Simulation summary

## Zr6GeBi2 (P-62m)
LDA results
electronic DOS in a window of about ±0.2 eV centered on the Fermi energy: 0.529 states/eV per atom

## Au2Ca2Zn, film, in (100) orientation,, roughly 11 angstroms thick, using the ordered phase's crystallographic axes, outermost calcium atoms replaced by barium
r2SCAN results
remark: doubtful
electronic DOS in a window of about ±0.2 eV centered on the Fermi energy: 0.571 states/eV per atom

## Co3PtRh, film, in (11-20) orientation,, around 8 Å in thickness
r2SCAN results
electronic DOS in a window of about ±0.2 eV centered on the Fermi energy: 0.916 states/eV per atom
spin polarisation near the Fermi level: -55.24 %
largest atomic spin magnetic moment: 2.155 μ_B

## LaYPd2In4 (Amm2)
PBEsol results
electronic DOS in a window of about ±0.2 eV centered on the Fermi energy: 0.603 states/eV per atom
shear modulus (VRH average): 34.42 GPa
isotropic Young's modulus in the Voigt–Reuss–Hill (VRH) scheme: 91.32 GPa
Poisson's ratio (Voigt–Reuss–Hill average): 0.326
longitudinal sound speed in the polycrystalline material: 3.987 km s⁻¹
transverse sound velocity v_t of the polycrystalline aggregate: 2.025 km s⁻¹

## InPd8 (I4/mmm, #139), (110) surface plane, 5.9 Å thick
HSE06 results
electronic DOS in a window of about ±0.2 eV centered on the Fermi energy: 0.611 states/eV per atom

## ScTiNi (P-62m), (10-10) surface, 14.5 Å film
PBEsol results
electronic DOS in a window of about ±0.2 eV centered on the Fermi energy: 1.008 states/eV per atom

## TiPdAl (P63/mmc), (10-10) surface, 3.8 Å film
PBEsol results
electronic DOS in a window of about ±0.2 eV centered on the Fermi energy: 1.416 states/eV per atom

## Au2In3 (P63/mmc, #194)
PBEsol results
electronic DOS in a window of about ±0.2 eV centered on the Fermi energy: 0.357 states/eV per atom

## CuSn2 (Fm-3m, #225), (111) surface plane, 18.5 Å thick
LDA results
electronic DOS in a window of about ±0.2 eV centered on the Fermi energy: 0.440 states/eV per atom

## Fe3Ga2 (R-3m), (11-20) surface, 8.1 Å film
PBEsol results
electronic DOS in a window of about ±0.2 eV centered on the Fermi energy: 0.867 states/eV per atom
spin polarisation near the Fermi level: -43.61 %
largest atomic spin magnetic moment: 2.489 μ_B

## RuSi3Th (I4mm, #107), (100) surface plane, 6.3 Å thick
r²SCAN+SOC results
electronic DOS in a window of about ±0.2 eV centered on the Fermi energy: 0.376 states/eV per atom

## MgIrZn (I4mm)
HSE06 results
electronic DOS in a window of about ±0.2 eV centered on the Fermi energy: 0.205 states/eV per atom
average electron speed at the Fermi level: 9.363 10⁵ m/s